Simulation summary

compound	symmetry	lab value	method	result
SnTl2S3	P-1, No. 2	SnTl2S3 (monoclinic, C2/m): density = 6.27 g/cm³	r2SCAN+rVV10	energy above the convex hull 45 meV atom⁻¹; E_coh 3.37 eV/atom; crystallographic density D_x 6.06 g/cm3; formation energy E_f calculated with spin–orbit coupling (SOC) -0.421 eV/atom
TaAlBa2O6	Fm-3m, No. 225	-	hybrid DFT (HSE06)	computed minimum direct energy gap 5.18 eV; computed SOC-corrected band gap 5.08 eV; computed SOC-corrected minimum direct gap 5.08 eV
Zn15Ag2Y2	R-3m, No. 166	-	DFT (r2SCAN)	average Y Bader charge 1.65 e; average Ag Bader charge -0.41 e; average Zn Bader charge -0.16 e
RuMgLa2Sr	P4/mmm, No. 123	-	DFT (r2SCAN)	unscreened intraband plasma energy 2.88 eV; position of the lowest plasmon resonance 10.41 eV; LSPR quality factor −ε′/ε″ (λ = 633 nm) 0.30; absorptance averaged over the solar spectrum in the opaque limit 41 %; visible transmittance T_vis at a film thickness of 10 nm 35 %; hyperbolic bandwidth 0.00 eV
Ni17Ca2	R-3m, No. 166	-	DFT (r2SCAN)	net magnetic moment μ 0.54 μB per atom
C10H11BrO3	Cc, No. 9	-	r2SCAN+rVV10 shifted to the HSE06 gap	refractive index extrapolated to infinite wavelength 1.74; electronic contribution to the dielectric constant 3.04; n(589 nm) 1.78; Δn (long-wavelength limit) 0.210; birefringence (λ = 589 nm) 0.233; Abbe's number 29
PuInBr4	C2/c, No. 15	-	r2SCAN+rVV10	conduction-band density-of-states effective mass 9.4 m₀; effective density of states in the conduction band at 300 K 7.2e+20 cm^-3; energy of the next same-spin conduction band above the lowest conduction band 0.00 eV; energy separation to the opposite-spin conduction band minimum 1.68 eV; valence band DOS mass 15 m₀; valence band effective density of states N_v at 300 K 1.4e+21 cm^-3
SnIr2RuSc4	R-3m, No. 166	-	DFT (r2SCAN)	absorptive part of the interband relative permittivity at 0.5 eV 51; absorptive part of the interband relative permittivity at 0.75 eV 67; absorptive part of the interband relative permittivity at 1 eV 59; absorptive part of the interband relative permittivity at 1.25 eV 32; absorptive part of the interband relative permittivity at 1.5 eV 20; absorptive part of the interband relative permittivity at 2 eV 13
HfNiCuZn	F-43m	-	DFT (r2SCAN)	5d-projected local density of states at the Fermi level per eV per hafnium atom 1.19; 3d-projected local density of states at the Fermi level per eV per nickel atom 0.63; 3d-projected local density of states at the Fermi level per eV per copper atom 0.18; 3d-projected local density of states at the Fermi level per eV per zinc atom 0.014
VMoNi6	Pmm2	-	DFT (r2SCAN)	3d-projected local density of states at the Fermi level per eV per vanadium atom 1.01; 4d-projected local density of states at the Fermi level per eV per molybdenum atom 0.99; 3d-projected local density of states at the Fermi level per eV per nickel atom 0.55
La2SiO4CN2	P21/c, No. 14	-	DFT (r2SCAN)	C44 31.9 GPa; C55 37.3 GPa; C66 40.5 GPa; C15 1.1 GPa; C25 -4.3 GPa; C35 -18.5 GPa
ScAlGe2	I4/mmm	-	DFT (r2SCAN)	electronic DOS at the Fermi energy 0.30 per eV per atom
PdIrHfMg	F-43m, No. 216	-	DFT (r2SCAN)	reflectance trough wavelength 480 nm; R_min at the reflectivity dip 33 %
Sr2Ca7Mg2	C2/m	-	DFT (r2SCAN)	E_f 0.05 eV/atom
Gd2H2IBr3	P3m1, No. 156	-	r2SCAN+rVV10	Gd–H nearest-neighbor distance 2.25 Å; Gd–Br nearest-neighbor distance 2.95 Å; H–I nearest-neighbor distance 3.10 Å
Mn3GeO4	Pmn21, No. 31	-	r2SCAN+U	cell volume per atom 13.8 Å^3/atom